- amorphous InGaZnO4 with a low mass density of 4.75 g cm⁻³, In atom (neighbours O at 2.09, 2.19, 2.21, 2.32, 2.34 and 2.37 Å; nearest metal Ga at 3.02 Å; 4.75 Å from the defect) at an O vacancy holding one H (charge 0; as H on metal; the missing O was bonded to 2 In, 1 Ga and 1 Zn; nearest metals In at 1.9 Å, In at 2.5 Å, Zn at 2.6 Å, Ga at 2.9 Å and Zn at 3.4 Å): HSE06 on r²SCAN geometries (remark: not checked against measurements; a learned potential made the glass; it may ionize in a larger cell; this method's Ga and In couplings were 30 to 70% too small in two measured radicals; the isotropic part lacks core polarization; this form is never the stable one in HSE06) isotropic hyperfine parameter a for In-115 217 MHz, principal value of A(¹¹⁵In) with the smallest magnitude 215 MHz, intermediate-magnitude principal value of the ¹¹⁵In hyperfine tensor 215 MHz, largest-magnitude principal value of the ¹¹⁵In hyperfine tensor 220 MHz